Crystal	Space group	Functional	Mixing enthalpy with respect to I4/m CaPb4Te5 and I4/m CaPb4Se5 [meV/atom]
Pb4CaTe4Se	I4/m	GFN1-xTB (tight binding)	21.35